## rhombohedral ordered Ge$_{0.5}$Si$_{0.5}$C (R3m), +1% strain applied along the [0001] axis
B3LYP results
theoretical VBM–CBM gap: 1.78 eV

## Cs2TeCl4Br2 (I4/mmm)
DFT (r2SCAN) results
lowest ω$_{opt}$(Γ) (< 0 if imaginary): 32.61 1/cm
average high-frequency dielectric constant: 3.318
direction-averaged n(0): 1.822
optical birefringence (extraordinary minus ordinary): 0.091

## orthorhombic CaCuIn$_{2}$ (Cmcm), at 0.5 GPa
DFT (PBEsol) results
lowest ω$_{opt}$(Γ) (< 0 if imaginary): 69.39 1/cm

## tetragonal ordered Cs$_{0.5}$Rb$_{0.5}$CaBi (P4mm)
DFT (r2SCAN) results
cell volume per atom: 44.5 Å^3/atom

## tetragonal Cr$_{2}$Mn$_{3}$Al (P4/mmm), biaxially strained by -1.5% in the (001) plane
HSEsol results
lowest ω$_{opt}$(Γ) (< 0 if imaginary): 165.8 1/cm

## tetragonal Hf$_{3}$VCN$_{3}$ (I4mm)
DFT (PBEsol) results
remark: not the ground state
shear sound speed (polycrystalline): 3.835 km/s
Debye temperature derived from elastic moduli: 567.2 K

## tetragonal TiNi$_{4}$Al$_{5}$ (P4/mmm)
hybrid DFT (HSE06) results
formation energy: -0.68 eV/atom

## tetragonal TiPd$_{4}$ (I4/m), constrained to the CrPd$_{4}$ lattice
TASK results
near-Fermi-level density of states (DOS, window half-width ≈ 0.2 eV): 0.896 states/eV per atom

## AgAlSe2 (P3m1), on the lattice of AgAlS2
HSE03 results
theoretical VBM–CBM gap: 1.71 eV
observed: unstrained AgAlSe2 (chalcopyrite, I-42d): band gap = 2.55 eV

## monoclinic CsClF$_{2}$ (C2/m)
DFT (r2SCAN) results
lowest ω$_{opt}$(Γ) (< 0 if imaginary): 71.50 1/cm
average high-frequency dielectric constant: 2.105
direction-averaged n(0): 1.451

## orthorhombic SnSi$_{5}$ (Imm2)
DFT (PBEsol) results
remark: without LO-TO splitting
highest-frequency Γ mode without LO–TO splitting: 496 1/cm

## tetragonal ZnCN$_{2}$ (zinc cyanamide) (I$\bar{4}$2d), at 2 GPa
DFT (r2SCAN) results
lowest ω$_{opt}$(Γ) (< 0 if imaginary): 54.01 1/cm